First-principles data

cubic diamond (carbon), pair made of a substitutional sulfur atom and a substitutional sulfur atom, charge -1, spin 1/2, about Cs symmetry, nucleus: C with 2 C at 1.48 Å and 2 S at 1.66 to 1.92 Å, 1.66 Å from the atom with the most spin, mean of 2 alike | r²SCAN on HSE06 geometries (remark: in a test radical the isotropic part was over 25% off the all-electron value) | isotropic ¹³C hyperfine coupling a 27.8 MHz | axial ¹³C hyperfine coupling b (A∥ = a + 2b) 11.1 MHz
4H-silicon carbide, cadmium atom occupying a silicon lattice site, 4H polytype, charge +1, spin 3/2, on the hexagonal site of Si, about C3v symmetry, nucleus: C with 4 Si at 1.88 to 1.89 Å, 2.88 Å from the atom with the most spin, mean of 3 alike, the higher in isotropic coupling's size of 2 such | HSE06 hybrid DFT | isotropic ¹³C hyperfine coupling a 3.83 MHz | axial ¹³C hyperfine coupling b (A∥ = a + 2b) 1.71 MHz | net spin on the atom (in its Voronoi cell) 0.045 electrons | net s spin on the atom (in its PAW sphere) 0.002 electrons | net p spin on the atom (in its PAW sphere) 0.027 electrons
ordered Hf0.5Zr0.5O2 (space group Pc), pair made of a carbon atom occupying an oxygen lattice site and an yttrium atom occupying a zirconium lattice site, polar orthorhombic phase, Hf and Zr in alternate (001) planes, charge +2, spin 1/2, on the O site with 2 Hf and 2 Zr at a mean 2.19 Å, about C1 symmetry, nucleus: C with 2 O at 1.38 to 1.39 Å, 1 Hf at 2.26 Å and 2 Zr at 2.34 to 2.75 Å, part of the defect and with the most spin | PBEsol on HSE06 geometries | isotropic ¹³C hyperfine coupling a 51.8 MHz | axial ¹³C hyperfine coupling b (A∥ = a + 2b) 55.2 MHz | net spin on the atom (in its Voronoi cell) 0.506 electrons
monoclinic hafnia (space group P21/c), pair made of a carbon atom occupying an oxygen lattice site and a calcium atom occupying a hafnium lattice site, charge -1, spin 1/2, on the O site with 3 Hf at a mean 2.08 Å, about C1 symmetry, nucleus: C with 1 O at 1.47 Å and 2 Hf at 2.14 to 2.22 Å, part of the defect and with the most spin | HSE06 hybrid DFT | isotropic ¹³C hyperfine coupling a 80.8 MHz | axial ¹³C hyperfine coupling b (A∥ = a + 2b) 64.1 MHz | net spin on the atom (in its Voronoi cell) 0.718 electrons | net s spin on the atom (in its PAW sphere) 0.023 electrons | net p spin on the atom (in its PAW sphere) 0.345 electrons
beta-gallium(III) oxide, pair made of a carbon atom occupying an oxygen lattice site and an iron atom occupying a gallium lattice site, charge +3, spin 2, on the Ga site with 6 O at a mean 2.00 Å and the O site with 3 Ga at a mean 1.87 Å, about Cs symmetry, nucleus: C with 3 O at 1.29 Å and 1 Fe at 2.49 Å, part of the defect, 2.49 Å from the atom with the most spin | DD-PBE0 on HSE06 geometries | isotropic ¹³C hyperfine coupling a -0.67 MHz | axial ¹³C hyperfine coupling b (A∥ = a + 2b) 0.95 MHz | net spin on the atom (in its Voronoi cell) -0.001 electrons
BN (space group F-43m), C on B's site next to S on N's site, charge +1, spin 1/2, about C3v symmetry, nucleus: C with 3 N at 1.46 Å and 1 S at 1.99 Å, part of the defect and with the most spin | PBEsol on HSE06 geometries | isotropic ¹³C hyperfine coupling a 63.8 MHz | axial ¹³C hyperfine coupling b (A∥ = a + 2b) 55.0 MHz | net spin on the atom (in its Voronoi cell) 0.409 electrons
monoclinic zirconium dioxide, pair made of a carbon atom occupying an oxygen lattice site and a chlorine atom occupying an oxygen lattice site, charge -2, spin 1/2, on the O site with 4 Zr at a mean 2.21 Å and the O site with 3 Zr at a mean 2.09 Å, about C1 symmetry, nucleus: C with 4 Zr at 2.13 to 2.21 Å, part of the defect, 4.83 Å from the atom with the most spin | r²SCAN on HSE06 geometries (remark: in a test radical the isotropic part was over 25% off the all-electron value) | isotropic ¹³C hyperfine coupling a -0.21 MHz | axial ¹³C hyperfine coupling b (A∥ = a + 2b) -0.08 MHz
alpha-Al2O3 (space group R-3c), C on Al's site next to Zn on Al's site, charge +3, spin 3/2, about C3 symmetry, nucleus: C with 3 O at 1.29 Å, part of the defect, 2.86 Å from the atom with the most spin | PBEsol on HSE06 geometries (remark: a state with opposed spins is lower; the ground state is unsure) | isotropic ¹³C hyperfine coupling a 0.06 MHz | axial ¹³C hyperfine coupling b (A∥ = a + 2b) 0.22 MHz | net spin on the atom (in its Voronoi cell) 0.002 electrons